Simulation summary

Calculations on the gas-phase protolysis CoCp2 + HCl → CoCpCl + CpH with ωB97X-D3(BJ) yield a d(Co-C) for the reacting bond of reactant 1 of 2.08 Å, a MBO of the reacting Co–C bond in reactant 1 of 2.18, a Hirshfeld partial charge on the Co atom of the first reactant of 0.12 e, a length of the reacting H–Cl bond in the second reactant of 1.28 Å and a MBO of the reacting H–Cl bond in reactant 2 of 0.99.

Calculations on gaseous Co(dmp)2 (dmp: 3-dimethylaminopropyl) with PBE0-D3(BJ) (remark: a ground state's spin is unsure) yield a r(Co-C) between the central atom and the ligand of 2.014 Å, a r(Co-N) between the central atom and the ligand of 2.000 Å, an intrinsic atomic orbital charge on the central Co of 0.80 e and a q_Bader(Co), central atom of 0.81 e.